Simulation summary

## ZrTiPdPtSi₂ (#24)
PET-OMat-S (machine-learned potential) results
K0: 144 GPa

## HfPdCuSn (#216)
PET-MAD-S 1.6 (machine-learned potential) results
K0: 134 GPa

## RbLiCdO₂ (#156)
GGA-PBEsol results
K0: 62 GPa

## Hf₃Se₂ (#139)
HSE06+D3(BJ) results
K0: 101 GPa

## CaRhN (#131)
HISS results
K0: 114 GPa

## ordered Hf₀.₅Ti₀.₅Te₃ (#6)
rVV10 results
K0: 35 GPa

## Zr₂TiCu (#123)
GGA-PBEsol results
K0: 117 GPa

## SrCaPtCu (#216)
GGA-PBEsol results
K0: 53 GPa

## Ge₈Si₇C (#160)
PET-OMAD-S (machine-learned potential) results
K0: 81 GPa

## SiGe3S8 (I-42m)
HSE06+D3(BJ) results
K0: 37 GPa

## PdPt₂Sb₂ (#166)
GGA-PBEsol results
K0: 144 GPa

## TiGeTe (#129)
GGA-PBEsol results
K0: 101 GPa

## Ta₂Nb₄C₃ (#156)
GGA-PBEsol results
K0: 246 GPa

## BaRuNiAs₂ (#119)
HSE results
K0: 85 GPa

## Ti3Ir2NiZnAl2 (Amm2)
GGA-PBEsol results
K0: 181 GPa

## YInGa₂N₄ (#82)
PET-OMat-S (machine-learned potential) results
K0: 134 GPa

## Hf₂BiN (#194)
PET-OMat-S (machine-learned potential) results
remark: doubtful: it relaxed to a cell whose proportions differ from the given one's by over 8%
K0: 135 GPa

## HfTi₂Ga (#47)
GGA-PBEsol results
K0: 118 GPa

## Zn₃Sc₂Os (#123)
SevenNet-0 (machine-learned potential) results
K0: 99 GPa

## TaZrC (#156)
PET-OMAD-S (machine-learned potential) results
remark: doubtful: the cell is unstable against strain in DFT
K0: 162 GPa

## RhCu₂Al₃ (#164)
PET-MAD-S 1.6 (machine-learned potential) results
K0: 139 GPa

## YAgAu₂ (#123)
GGA-PBEsol results
K0: 107 GPa

## BeZn4S5 (I-4m2)
GGA-PBEsol results
K0: 82 GPa

## ZrCu₄ZnAl₂ (#123)
GGA-PBEsol results
K0: 133 GPa

## ordered In₀.₅Al₀.₅Sb (#10)
GGA-PBEsol results
K0: 56 GPa

## Sc₃Pd₂Au (#123)
GGA-PBEsol results
K0: 122 GPa

## Ti2Rh4SiGe (Cmmm)
HISS results
K0: 254 GPa

## CsKO (#160)
GGA-PBEsol results
K0: 6 GPa

## Ba₂ScHfO₆ (#225)
GGA-PBEsol results
K0: 146 GPa

## TaNb3B4 (Cm)
HSE results
K0: 291 GPa

## LaRuRhAs₂ (#119)
GGA-PBEsol results
K0: 113 GPa

## ZnNi₂Ga (#123)
GGA-PBEsol results
K0: 175 GPa